chlorine transfer from adsorbed Ta(NH3)Cl to the N-terminated ε-TaN(10-11) surface to form adsorbed Ta(NH3); rev-vdW-DF2 (remark: this method missed its lab check); activation barrier from the adsorbed reactant 0.58 eV
H loss from CHCHCHCHC* to give CCHCHCHC* and H* on the Si-terminated (10-11) facet of hexagonal-phase MoSi2; RPBE//rev-vdW-DF2; activation barrier from the adsorbed reactant 1.86 eV
decomposition of adsorbed Si(CH3)3(OC(CH3)(CHC(CH3)(O))) to adsorbed Si(CH3)2(OC(CH3)(CHC(CH3)(O))) and adsorbed CH3 on Mo(110); optB88-vdW//rev-vdW-DF2 (remark: the same calculation in rev-vdW-DF2 missed its lab check; it probably has a faster way to split; only an estimate, as no saddle converged); activation barrier from the adsorbed reactant 0.33 eV; energy of the transition state relative to the gas-phase reactant -3.07 eV
elementary step RuH(PF2)2(PF3)* + * → Ru(PF2)2(PF3)* + H* on Ru(0001); r2SCAN+rVV10//rev-vdW-DF2 (remark: the same calculation in rev-vdW-DF2 missed its lab check); activation barrier from the adsorbed reactant 0.21 eV
cleavage reaction N2H4(a) → 2 NH2(a) on the CH2CHCH2-covered Rh(111) facet (2.0 CH2CHCH2 per square nanometre), cell cross-section 1.01 nm^2; rev-vdW-DF2 (remark: this method missed its lab check on clean surfaces' barriers); activation barrier from the adsorbed reactant 0.32 eV; reverse activation barrier from the separately adsorbed products 1.80 eV; energy of the transition state less that on the clean surface, both relative to the gas 0.30 eV
the reaction AlBr2* → AlBr* + Br* on W(110); RPBE//rev-vdW-DF2 (remark: a bond is so stretched that an adsorbate may be little more than its pieces; the barrier may be far too high, as the path may not begin at the reactant's lowest pose; the path may not begin at the reactant's pose; the saddle is mainly another motion than the bond's breaking); activation barrier from the adsorbed reactant 0.59 eV
the reaction SiH3I* → SiH3* + I* on Si-terminated C49-TiSi2(021) (axes a < c < b); optB88-vdW//rev-vdW-DF2 (remark: the same calculation in rev-vdW-DF2 missed its lab check; it probably has a faster way to split; the saddle is mainly another motion than the bond's breaking; further bonds break past the saddle); activation barrier from the adsorbed reactant 0.03 eV; energy of the transition state relative to the gas-phase reactant -0.35 eV
elementary step NC(O)O* + * → NCO* + O* on Cu(111); RPBE//rev-vdW-DF2; activation barrier from the adsorbed reactant 0.41 eV